Simulation summary

Within PBE, Au$_3$CsO$_2$ [P$\bar{3}$m1, #164] is found to have a calculated smallest direct gap of 1.998 eV.
Within MACE-MPA-0 (machine-learned potential), Cd$_2$N$_4$SiSn [Pc, #7] is found to have a volume of 14.1 Å³/atom.
Within rev-vdW-DF2, GeS$_4$Sb$_2$ [R3m, #160] (ε$_{biax}$ = -0.8% in the (0001) plane) is found to have a strain normal to the (0001) plane of 0.904 %.
RhW [P4/mmm, #123] was studied in RPBE, where its volume equals 15.1 Å³/atom.